Mg5CdO6 (space group #8); MACE-MPA-0+D3(BJ) (machine-learned potential); formation energy: -2.5 eV per atom
AlAg2Y3 (space group #164); rev-vdW-DF2 (remark: doubtful: it includes the strain energy of another functional's geometry); formation energy: -0.4 eV per atom
MgCd2Ga (space group Cmcm); vdW-DF3-opt1 (remark: doubtful: it includes the strain energy of another functional's geometry); formation energy: 0.0 eV per atom
ScYO4 (space group #8); MACE-MPA-0 (machine-learned potential); formation energy: -3.0 eV per atom